{"compound": "Zr4MnPd3", "space_group": "P4/mmm", "method": "BEEF-vdW", "formation energy [eV per atom]": -0.48}